crystal; space group; method; states at the Fermi level [per eV per atom]
orthorhombic U3Ga5; #63; DFT (r2SCAN); 0.67
ErCo3B2; P6/mmm; DFT (r2SCAN); 0.34